Calculated properties

compound	symmetry	system	method	result
CuAl0.357B0.643Se2	I-42d, No. 122	disordered solid solution	DFT (r2SCAN)	mixing enthalpy 26.7 meV atom⁻¹; enthalpic interaction parameter 0.465 eV per shared site; volumetric mass density 5.34 g/cm3; volume in excess of the Vegard's law prediction 0.1 %
Sr1.875Ca1.125SiO	Pnma, No. 62	disordered solid solution	r2SCAN+rVV10	mixing enthalpy 19.6 meV atom⁻¹; enthalpic interaction parameter 0.140 eV per shared site; volumetric mass density 3.58 g/cm3; volume in excess of the Vegard's law prediction 0.3 %
Sn0.5Ti0.5O2	P42/mnm, No. 136	disordered solid solution	DFT (r2SCAN)	mixing enthalpy 25.2 meV atom⁻¹; enthalpic interaction parameter 0.303 eV per shared site; volumetric mass density 5.65 g/cm3; volume in excess of the Vegard's law prediction 0.5 %
CuAl0.125In0.875Se2	I-42d, No. 122	disordered solid solution	DFT (r2SCAN)	mixing enthalpy 3.2 meV atom⁻¹; enthalpic interaction parameter 0.116 eV per shared site; volumetric mass density 5.59 g/cm3; volume in excess of the Vegard's law prediction 0.0 %
Gd0.5Ho1.5Ti2O7	Fd-3m, No. 227	disordered solid solution	DFT (r2SCAN)	mixing enthalpy 0.4 meV atom⁻¹; enthalpic interaction parameter 0.012 eV per shared site; total spin moment without the Ho 4f contribution 0.00 μB/atom; volumetric mass density 6.91 g/cm3; volume in excess of the Vegard's law prediction 0.1 %
LuV0.75Rh0.25O3	Pnma	random alloy	r2SCAN+U	mixing enthalpy 0.2 meV atom⁻¹; enthalpic interaction parameter 0.005 eV per shared site; net spin moment ms 0.30 μB/atom; volumetric mass density 8.69 g/cm3; volume in excess of the Vegard's law prediction 0.0 %
In2V0.125Ti0.875O5	Pnma	random alloy	r2SCAN+U	mixing enthalpy 0.1 meV atom⁻¹; enthalpic interaction parameter 0.006 eV per shared site; net spin moment ms 0.02 μB/atom; volumetric mass density 6.25 g/cm3; volume in excess of the Vegard's law prediction 0.0 %
Pb0.486Sn0.514Te	Fm-3m, No. 225	disordered solid solution	r2SCAN+rVV10	mixing enthalpy 4.2 meV atom⁻¹; enthalpic interaction parameter 0.034 eV per shared site; volumetric mass density 7.28 g/cm3; volume in excess of the Vegard's law prediction 0.4 %